Calculated properties

| compound | space group | system | theory | remark | ²⁷Al Fermi contact coupling A_iso [MHz] | ²⁷Al anisotropic hyperfine constant b (A∥ = a + 2b) [MHz] |
|---|---|---|---|---|---|---|
| wurtzite AlN | P63mc | Si on Al's site next to a vacancy of N, charge -1, spin 1/2, about Cs symmetry, nucleus: Al with 4 N at 1.89 to 1.91 Å, 3.33 Å from the atom with the most spin, mean of 2 alike | DD-PBE0 on HSE06 geometries | the isotropic part lacks core polarization | 17.9 | 1.11 |
| α-aluminium oxide | R-3c | (C(O) + C(O)) complex, charge +1, spin 1/2, about C1 symmetry, nucleus: Al with 5 O at 1.86 to 1.97 Å and 1 C at 2.04 Å, 2.78 Å from the atom with the most spin | HSE06 hybrid DFT | the isotropic part lacks core polarization | 111 | 7.67 |